Simulation summary

At the r2SCAN+D3(BJ) level, Zn_Al in V7Al (space group R-3m, no. 166) (1-in-4 replacement) shows a density of states within about 0.4 eV of the Fermi level of 1.228 states/eV per atom.
According to vdW-DF-C09, a (110)-oriented TaNbWMo surface (space group P4mm, no. 99) (slab thickness = 9.0 Å) has a work function of 4.39 eV.
At the PBEsol level, neutral v_Mg in Ba3CaMg2 (space group P4/mmm, no. 123) (relative to the pure elements, supercell of 24 atoms) shows a formation energy of 0.71 eV.
At the HSE06 level, a (100)-oriented YbNi2P2 surface (space group I4/mmm, no. 139) (slab thickness = 9.6 Å) (remark: doubtful: it includes the strain energy of another functional's geometry) shows a surface energy of 1.38 J/m2.
According to r2SCAN, a neutral C vacancy (site 1 of 6) in Al4Hf2ZrC6 (space group R3m) (52-atom cell) has a density of states within about 0.4 eV of the Fermi level of 0.159 states/eV per atom.
At the r2SCAN level, neutral v_In (site 4 of 4) in In4S3Se3 (space group Cm, no. 8) (relative to the pure elements, supercell of 30 atoms) shows a formation energy of 3.88 eV.
At the HSE06 level, Ta (space group Pm-3n) (remark: doubtful: the average over energy may be far from the value at the Fermi level itself, and can even change the other way) shows a density of states within about 0.4 eV of the Fermi level of 0.570 states/eV per atom.
According to LDA, a (0001)-oriented BiAs3 surface (space group R-3m, no. 166) (slab thickness = 3.7 Å) has a theoretical smallest direct gap of 0.675 eV.
According to PBEsol+D3(BJ), a neutral Ga vacancy (site 1 of 2) in In4Ga3AlP8 (space group Cm) (32-atom cell) (remark: doubtful: the moment doesn't fit the electron count, so bands are partly filled on this k-mesh) has a theoretical widest gap near the Fermi level of 0.757 eV and a theoretical gap between filled and empty levels of 0.000 eV.
At the PBEsol level, a (100)-oriented KAuO2 surface (space group Cmcm, no. 63) (slab thickness = 6.5 Å) shows an electron affinity of 3.14 eV.
According to MS0, a neutral Pt-on-B antisite in LaPt3PdB (space group P-31m) (36-atom cell, from the pure elements) (remark: doubtful: it includes the strain energy of another functional's geometry) has a formation energy of 2.41 eV.
At the BEEF-vdW level, neutral v_Ga in Y3Zn2Ga (space group P-3m1, no. 164) (relative to the pure elements, supercell of 36 atoms) (remark: doubtful: it includes the strain energy of another functional's geometry) shows a formation energy of 1.95 eV.